Simulation summary

- Mg2PbS3 (#164), (11-20)-oriented surface, 7.6 Å film: HISS electron affinity χ 2.97 eV
- Ti17Sn (#47), middle pair: HSEsol (remark: doubtful: it includes the strain energy of another functional's geometry) energy change ΔE on forming the pair from isolated defects 0.011 eV
- Cs3Ag3As2 (#166): DFT-PBEsol formation energy per atom -0.34 eV/atom
- Ca5GaGe2 (I4/mcm), Sn substituting for Ga, 1 in 4: r2SCAN+SOC (remark: doubtful: the average over energy may be far from the value at the Fermi level itself, and can even change the other way) electronic density of states near the Fermi level (within about 0.4 eV) 0.538 states/eV per atom
- Hf5In2 (#12), (100)-oriented surface, 12.6 Å film: DFT-PBEsol electronic density of states near the Fermi level (within about 0.2 eV) 1.137 states/eV per atom
- ordered Mg0.5Zn0.5Se (#33): GAM (remark: doubtful: it includes the strain energy of another functional's geometry) formation energy per atom -0.66 eV/atom
- KVS2O8 (#12), H_i× defect, 36-atom cell: DFT-r2SCAN calculated largest energy gap near the Fermi level 1.928 eV, calculated gap between the highest occupied and lowest unoccupied levels 0.041 eV
- ZrCu9In2 (#166): WC electronic density of states near the Fermi level (within about 0.4 eV) 0.447 states/eV per atom